Simulation summary

Formula & Space group & Case & Theory & Remark & Work function [eV] & lab value \\
\hline
CaSb2 & - & (010) film, about 9 Å thick & PBE & - & 3.76 & - \\
(10$\bar{1}$0) α-Mg surface & - & slab thickness = 5.5 Å & PBE+D3(BJ) & - & 3.82 & Mg (P63/mmc): work function 3.68 eV (polycrystal, photoelectric) \\
Pt2SiGe & Pmc21 & (010) surface, 6.1 Å film & rev-vdW-DF2 & - & 4.79 & - \\
hafnium vanadium nitride (HfVN$_2$) & Pmmn, no. 59 & (001) facet, slab thickness = 5.1 Å & r2SCAN & - & 3.78 & - \\
Nb3Mo4 & C2/m & (110) surface, 4.4 Å film & PBE & - & 4.08 & - \\
Hf$_3$TaS$_3$Se$_5$ & Pm, no. 6 & sheet, 2-layer stack & vdW-DF-cx & - & 5.24 & - \\
AlFe intermetallic & Pm$\bar{3}$m, no. 221 & (110) facet, slab thickness = 10.1 Å & PBE & - & 4.56 & - \\
tungsten titanium oxide (WTiO$_4$) & I$\bar{4}$m2, no. 119 & (100) facet, slab thickness = 5.9 Å & PBE & - & 4.38 & - \\
LiMg$_2$ intermetallic & R32, no. 155 & (10$\bar{1}$0) facet, slab thickness = 6.3 Å & LDA & - & 2.83 & - \\
(001) ordered Zr$_{0.5}$Ti$_{0.5}$Si$_2$ surface & C2/m, no. 12 & slab thickness = 7.2 Å & PBEsol & - & 4.27 & - \\
(100) Pb$_3$Si$_2$C surface & I$\bar{4}$m2, no. 119 & slab thickness = 4.1 Å & PW91 & - & 4.41 & - \\
(110) NaCl-type SnSe surface & - & slab thickness = 14.9 Å & r2SCAN & - & 4.13 & SnSe (Pnma): work function 3.9 eV \\
chromium boride (CrB) & - & (001) film, t ≈ 7 Å, outermost Cr atoms replaced with W & PBE & doubtful & 4.35 & - \\
(100) rutile-type IrO$_2$ surface & - & slab thickness = 9.0 Å & PBE & - & 6.17 & - \\
FeRu$_3$ intermetallic & - & (0001) film, t ≈ 8 Å, outermost Fe atoms replaced with Rh & PBE & doubtful & 5.12 & - \\
NbWGe2Si2 & Cm & (010) surface, 8.2 Å film & PBEsol & - & 4.68 & - \\
TaWMo intermetallic & Fmm2, no. 42 & (100) facet, slab thickness = 6.4 Å & r2SCAN & - & 3.99 & - \\
TaCu intermetallic & R$\bar{3}$m, no. 166 & (11$\bar{2}$0) facet, slab thickness = 6.9 Å & PBEsol & - & 3.78 & - \\
CuSe & Pmmn & sheet, 4 layers & LDA & - & 4.99 & - \\
B20 NiSi & P213 & (001) surface, 6.8 Å film & r2SCAN & - & 4.67 & NiSi (Pnma): work function 4.7 eV \\
Zr2BC & R-3m & (10-10) surface, 5.8 Å film & PBE & - & 3.74 & - \\
CrB-type VB & Cmcm & (001) surface, 10.4 Å film & PBE & - & 3.96 & - \\
HfTiSi4 & P2/c & (001) surface, 8.4 Å film & PBE & - & 4.10 & - \\
LaPtGe & I41md & (110) surface, 6.1 Å film & PBEsol & - & 3.59 & - \\
Hf5C2N3 & R-3m & (100) surface, 8.3 Å film & PBE & - & 4.80 & - \\
iridium rhodium zinc germanide (IrRhZnGe) & F$\bar{4}$3m, no. 216 & (110) facet, slab thickness = 6.5 Å & PBE & - & 4.87 & - \\
cobalt selenide (CoSe) & P4/nmm, no. 129 & sheet, 1-layer slab & LDA & - & 4.05 & - \\
platinum germanide (PtGe$_2$) & Pnnm, no. 58 & (010) facet, slab thickness = 9.3 Å & PBE & - & 4.68 & - \\
(100) SiC surface & C2/m, no. 12 & slab thickness = 5.0 Å & HSE06 & doubtful & 4.58 & SiC (4H, P63mc): work function 4.5 eV \\
WAlN2 & P3m1 & (11-20) surface, 4.5 Å film & PBE & - & 3.42 & - \\
Zr2Ir & I4/mcm & (101) surface, 10.6 Å film & PBEsol & - & 3.82 & - \\
(11$\bar{2}$0) VNbCN surface & P3m1, no. 156 & slab thickness = 7.3 Å & PBE & - & 3.94 & - \\